We ran PET-OMat-S (machine-learned potential) on orthorhombic Sr₃Ga₂SnGe (Imm2) and found that its bulk modulus B_0 is 36 GPa.

We ran WC on tetragonal Rb₂NiF₅ (P4/mmm) (spin polarization neglected) (remark: doubtful: it includes the strain energy of another functional's geometry) and found that its energy with respect to the ferromagnetically initialized state is 1.05 meV per Ni atom.

We ran hybrid DFT (HSE06) on CdGa4Sb4Se (R3m) and found that its unit-cell parameter a is 4.337 Å, its c is 53.25 Å, its crystallographic density D_x is 5.498 g/cm3, its average nearest-neighbor distance is 2.617 Å, its shortest Ga nearest-neighbour distance is 2.447 Å and its longest Ga–neighbour distance in the first coordination sphere is 2.667 Å.

As measured, Mo5Si3 (D8m, I4/mcm) at ambient pressure has a = 9.643, c = 4.91 Å. As measured, Mo5Si3 (tetragonal, I4/mcm) at ambient pressure has a density of 8.24 g/cm³. We ran DFT (r2SCAN) on tetragonal Mo5Si3 (I4/mcm) (at 4 GPa) and found that its unit-cell parameter a is 9.607 Å, its c is 4.868 Å, its crystallographic density D_x is 8.338 g/cm3 and its average nearest-neighbor distance is 2.495 Å.

When trigonal VWIn (P3m1) is calculated with TPSS, the calculated bandgap energy is 0.00 eV.

We ran PET-OMAD-S (machine-learned potential) on hexagonal MgMoN₂ (P6₃mc) and found that its enthalpy of formation is -0.72 eV atom⁻¹.

When orthorhombic RhPd₃ (Cmmm) is calculated with hybrid DFT (HSE06), the enthalpy of formation is 0.08 eV atom⁻¹.

We ran DFT (r2SCAN) on orthorhombic Mg₃In₂Pb₃ (Immm) and found that its crystallographic density D_x is 7.451 g/cm3, its average nearest-neighbor distance is 3.185 Å, its unit-cell parameter a is 4.409 Å, its b-axis lattice constant is 4.594 Å, its c is 20.34 Å and its mean Pb-site bond distance (CN = 12) is 3.327 Å.